First-principles data

ωB97M-V//r²SCAN+rVV10 predicts that bis(cyclopentadienyl)dihydridomolybdenum adsorbed on a full inhibitor layer of (dimethylamino)trimethylsilane (bound by SiMe3(NMe2) + H* → SiC3H9* + C2H7N; 2.8 per nm²), less one molecule per cell, on a-SiO2 with a surface OH coverage of 4.1 per nm² (A = 1.45 nm² per cell) (remark: not checked against measurements; one patch of a glass that a learned potential made; the slab has a lower form) has a non-dissociative adsorption energy (negative if bound) of -0.79 eV.

optB88-vdW//r²SCAN+rVV10 predicts that butyltrihydroxysilane adsorbed on a-Al2O3 with a surface OH coverage of 7.2 per nm² (A = 1.11 nm² per cell) (remark: not checked against measurements; one patch of a glass that a learned potential made; the slab has a lower form) has a non-dissociative adsorption energy (negative if bound) of -2.11 eV.

r²SCAN+rVV10 predicts that RuO4 adsorbed on a full inhibitor layer of 2,2,6,6-tetramethyl-3,5-heptanedione (enol) (bound by Hthd → C11H19O2* + ½ H2; 1.9 per nm²) on bare Ru(0001) surface (A = 1.57 nm² per cell) (remark: not checked against measurements; the adsorbed precursor is ionized, so this holds only at about one per cell) has a non-dissociative adsorption energy (negative if bound) of -1.06 eV.

HSE06-D3(BJ)//r²SCAN+rVV10 gives H2 adsorbed on Mo(cht)(CO)2* on a-Si3N4 (4.3 NH2 and 4.3 NH per nm²), formed via Mo(cht)(CO)3 → Mo(cht)(CO)2* + CO (A = 1.16 nm² per cell) (remark: not checked against measurements; one patch of a glass that a learned potential made; the slab has a lower form) a non-dissociative adsorption energy (negative if bound) of -0.09 eV.

r²SCAN+rVV10 predicts that (cyclopentadienyl)tris(dimethylamido)hafnium adsorbed on a full inhibitor layer of diethyl sulfide (bound by Et2S → C2H5S* + C2H5*; 2.7 per nm²) on bare W(110) surface (A = 1.48 nm² per cell) (remark: not checked against measurements) has a non-dissociative adsorption energy (negative if bound) of -0.78 eV.